Calculated properties

OH-terminated α-quartz SiO₂(0001) with 9.7 OH nm⁻² as geminal silanols, surface Si atom (bonded to 4 O; 2.8 Å below the surface's top heavy atom; one of 7 alike) by PBEsol ΔSCF on r²SCAN+rVV10 geometries (remark: its lab check passed, but had no case like this) => core-level Si 2p3/2 binding energy (from the vacuum level, calibrated to one measured line) 108.48 eV, core-level Si 2p3/2 binding-energy shift (relative to the substrate's own line) 0.05 eV
Si(100)-(2×1):H with H–Si–Si–H dimers, surface Si atom (bonded to H and 2 Si, and to O of the adsorbate; 0.1 Å above the adsorbate-free surface's top heavy atom) beside reacted Co(CO)3(NO) (inserted into a surface Si-Si bond), coverage 0.85 per nm² by PBEsol ΔSCF on r²SCAN+rVV10 geometries (remark: its lab check passed, but had no case like this; other products may be lower) => core-level Si 2p3/2 binding energy (from the vacuum level of the adsorbate-free surface, calibrated to one measured line) 104.91 eV, core-level Si 2p3/2 binding-energy shift (relative to the substrate's own line) 0.92 eV